First-principles data

compound; symmetry; method; remark; top zone-centre optical mode [cm^-1]
SrLa2Cu6; P6/mmm; PBEsol; without LO-TO splitting; 204
Ag2SrS2; P-3m1; PBEsol; without LO-TO splitting; 261
SnZr3N; Cmcm; PET-OMAD-S (machine-learned potential); without LO-TO splitting; 514
Pb2Sn2SeTe3; R-3m; PET-OMat-S (machine-learned potential); without LO-TO splitting; 135
Pd5Pt2Fe2; C2/m; MACE-MPA-0 (machine-learned potential); without LO-TO splitting; 199
AlNbTi; P63/mmc; PBEsol; without LO-TO splitting; 362
BiCdCsBr6; P312; PET-OMAD-S (machine-learned potential); without LO-TO splitting; 159
TaSc8; I4/mmm; PBEsol; without LO-TO splitting; 221